DFT results

| Formula | Symmetry | Case | Functional | Remark | Result |
|---|---|---|---|---|---|
| Pt4Co4Ga | I4/mmm | - | DFT-LDA | - | density of electronic states g(E) within roughly 0.2 eV on either side of the Fermi level 1.019 states/eV per atom; spin polarization near the Fermi level -49.56 %; largest local magnetic moment (spin contribution) 1.653 μ_B; MAE (positive for easy axis) 0.391 meV atom⁻¹; magneto-crystalline anisotropy energy (MAE) per volume (positive values favour an easy axis) 4.957 MJ/m³; orbital moment of the most magnetic element 0.059 μ_B |
| hexagonal La12PdAuIn4 | P-62m | -1.5% biaxial strain parallel to (0001) | r²SCAN | - | lattice parameter along the a axis 8.957 Å; lattice constant c 8.236 Å; mass density 7.050 g cm⁻³; mean nearest-neighbour distance 3.226 Å; shortest In nearest-neighbour distance 3.393 Å; maximum first-shell bond length around indium 3.793 Å |
| MgZn4SSe4 | R3m | +1.5% biaxial strain in the (10-10) plane | MACE-MPA-0 (machine-learned potential) | - | average volume per atom 24 A^3/atom |
| trigonal Mg3Cd2HgSe6 | P3m1 | - | r²SCAN | - | harmonic mean of the directional hole effective masses 0.373 m0 |
| tetragonal CuBGeS4 | I-4 | - | GGA-PBEsol | - | enthalpy of formation -0.4 eV/atom |
| monoclinic Mn4As3 | C2/m | - | GGA-PBEsol | not the ground state | enthalpy of formation -0.2 eV/atom |
| orthorhombic CaCuO2 | Cmmm | -3% biaxial strain parallel to (010) | r²SCAN | - | maximum first-shell bond length around oxygen 1.934 Å; strain component in the direction normal to (010) 1.127 % |
| orthorhombic MnGa2SbO8 | Cmmm | - | HSE | - | enthalpy of formation -1.5 eV/atom |
| LaGeNbO6 | P-31c | - | GGA-PBEsol | - | conduction-band effective mass 1.16 m0 |
| tetragonal Hf2MoPb | P4/mmm | - | r²SCAN | - | bulk modulus 134 GPa |
| monoclinic CoIn2Si2 | C2/m | - | MACE-MPA-0 (machine-learned potential) | - | Hill shear modulus 28.98 GPa; isotropic Young's modulus in the Voigt–Reuss–Hill (VRH) scheme 77.50 GPa; Hill-averaged Poisson ratio 0.337; longitudinal sound velocity vl (polycrystalline) 4.231 km s⁻¹; vt (polycrystal) 2.098 km s⁻¹; Debye temperature from elastic constants 270.6 K |
| Cr2InC | P63/mmc | - | GGA-PBEsol | - | mass density 7.816 g cm⁻³; mean nearest-neighbour distance 2.184 Å; lattice parameter along the a axis 2.955 Å; lattice constant c 12.96 Å; average of the 3 shortest interatomic distances from the Cr site 1.967 Å |